Computed values

When the recoil ejection of SiF from the surface of Si(111) with an on-top H monolayer (one per top Si) in which F replaces H at an areal density of 5.2 nm⁻² (kick along the outward normal to the group SiF as a whole, which has 3 Si-Si bonds to the surface and whose Si lies 1.62 Å below the highest atom, 1.15 nm² cell at 0 K, one trajectory after a recoil of 7.459 eV) is calculated with r2SCAN molecular dynamics, the z(10.3 fs) − z(0) for SiF is 0.56 Å, the z(20.8 fs) − z(0) for SiF is 1.04 Å, the z(34.3 fs) − z(0) for SiF is 1.52 Å, the z(52.3 fs) − z(0) for SiF is 2.01 Å, the z(76.3 fs) − z(0) for SiF is 2.53 Å and the z(106.3 fs) − z(0) for SiF is 3.01 Å.